PBEsol run on K3GaWN4 (space group Pnna) finished: formation energy per atom = -0.4 eV atom⁻¹
r2SCAN run on monoclinic SrMgSi2O6(110) surface (space group C2/c, no. 15) finished: γ_surf = 1.0 J m⁻²
r2SCAN run on rhombohedral Zn2InTaO6 (space group R3, no. 146) finished: ε_elec from r2SCAN = 4.56
r²SCAN+rVV10 run on rhombohedral Cs2SnGeBr6 (space group R3, no. 146) finished: formation energy per atom = -1.3 eV atom⁻¹
r2SCAN run on CaAs2O6 (space group P-31m), (10-11) surface finished: ionization energy = 7.4 eV
r²SCAN+rVV10 run on Rb2GdScO4 (space group P2/m) finished: total magnetic moment per atom = 0.0 μB/atom
band alignment (HSE06, as a correction to r²SCAN) run on orthorhombic LuMgAlO4(101) surface (space group Pnma, no. 62), against: GaN finished: conduction-band discontinuity ΔE_C with respect to GaN (HSE06 hybrid functional) = 1.31 eV, HSE06 hole injection barrier from GaN = 1.00 eV, limiting band-offset barrier for carriers from GaN at the most stable face (HSE06) = 1.00 eV
r2SCAN run on triclinic CaGe2O5 finished: mass per unit volume = 4.85 g cm⁻³, energy relative to competing phases = -11 meV per atom, atomization energy per atom = 5.29 eV atom⁻¹; vs observed: CaGe2O5 (phase not stated): density 4.86 g/cm³
HSE06, as a correction to r²SCAN+rVV10 run on monoclinic Cs4AgAlGe2Se8(001) surface (space group C2, no. 5) finished: HSE06 depth of the valence band maximum below the vacuum level = 3.96 eV, EA (HSE06, most stable surface) = 1.55 eV
r²SCAN+rVV10 run on La3AsSe3 (space group R3c), (10-14) surface finished: γ_surf = 1.0 J m⁻²
r2SCAN run on LuRh2B2 (space group I4/mmm), (112) surface finished: γ_surf = 1.9 J m⁻²
derived from HSE06, and from the study of self-trapping (r²SCAN, with the carrier's self-interaction removed), with any spin-orbit correction run on Sr3GeO4(O2) (space group Pbcn) finished: computed bandgap with any SOC correction, minus the depth of the hole polaron level = 2.84 eV
r2SCAN run on monoclinic double perovskite Sr2SmNbO6(010) surface finished: γ_surf = 1.1 J m⁻²
HSE06 run on orthorhombic GaAsO4 (space group Cmcm, no. 63) finished: computed direct band gap = 4.17 eV, computed E_g (with SOC) = 4.05 eV, mass per unit volume = 5.12 g cm⁻³, energy relative to competing phases = 56 meV per atom; vs observed: GaAsO4 (hexagonal, P3121): density 4.2 g/cm³
r2SCAN run on Nd2Ni2Al (space group Immm), (112) surface, no spin finished: workfunction = 3.3 eV
optB86b-vdW run on orthorhombic PbBi2O4 (space group Pcc2, no. 27) finished: cell volume per atom = 18 Å³/atom
LDA run on monoclinic Zr2ZnN(13-2) surface (space group C2/m, no. 12) finished: γ_surf = 1.6 J m⁻²
r²SCAN+rVV10 run on orthorhombic Ba3Pb2(BO3)3Br (space group C222_1, no. 20) finished: cell volume per atom = 17 Å³/atom
r²SCAN+U run on monoclinic LiMg2NiO4 (space group C2/m, no. 12) finished: mass per unit volume = 4.18 g cm⁻³, energy relative to competing phases = 2 meV per atom
r2SCAN run on rhombohedral TaNb2AuC2S (space group R3m, no. 160) finished: formation energy per atom = -0.7 eV atom⁻¹
DD-r²SCANH with spin-orbit coupling run on K2PbO2 (space group P-1) finished: computed band-gap energy = 3.8 eV
r2SCAN run on triclinic Zr16N17(104) surface (space group P-1, no. 2) (remark: on (104), with the saddle 0.86 eV below the gas) finished: ΔE‡_diss from H2O(g) (r²SCAN) = 0.00 eV
r²SCAN+rVV10 run on monoclinic CsPb5ScO12 (space group C2/m, no. 12) finished: B_0 = 83 GPa
the Bethe-Salpeter equation (on r²SCAN's bands) run on monoclinic Cs2HfI4Br2 (space group C2/m, no. 12), gap: G0W0 finished: lowest singlet exciton binding energy from the Bethe–Salpeter equation = 0.904 eV, E(first bright exciton) − E(S_1) = 204 meV, offset above S_1 of the lowest singlet exciton that is not optically dark = 204 meV, total oscillator strength density of the lowest-lying bright exciton = 0.45 per nm³, first bright exciton's oscillator strength in its most strongly absorbed polarisation = 1.3 per nm³, singlet–triplet energy gap ΔE_ST = 217.8 meV
r²SCAN0 run on bixbyite Nd2O3 (remark: 4f moments left out) finished: total magnetic moment per atom = 0.0 μB/atom
r2SCAN run on monoclinic Rb4Mg4RhBi3 (space group C2/m, no. 12) finished: cell volume per atom = 34 Å³/atom
HSE06 run on cubic Ba2HfZrO6 (space group Fm-3m, no. 225) finished: computed direct band gap = 4.93 eV, computed E_g (with SOC) = 4.88 eV, mass per unit volume = 7.26 g cm⁻³, energy relative to competing phases = 0 meV per atom
r2SCAN run on monoclinic La2Th3O (space group C2/m, no. 12) finished: formation energy per atom = -0.9 eV atom⁻¹
r2SCAN run on Zr2O (space group P63/mmc) finished: total magnetic moment per atom = 0.0 μB/atom
r²SCAN+rVV10 run on rhombohedral HgNb2S4 (space group R-3m, no. 166) finished: mass per unit volume = 5.90 g cm⁻³, energy relative to competing phases = 25 meV per atom, atomization energy per atom = 4.84 eV atom⁻¹, DOS(E_F) = 0.68 per eV per atom
r²SCAN+rVV10 run on tetragonal CsScTe4(112) surface (space group P4/nbm, no. 125) (remark: may be polar) finished: γ_surf = 0.4 J m⁻²
r²SCAN+rVV10 run on BaAl2Ge2 (space group Pnma) finished: B_0 = 60 GPa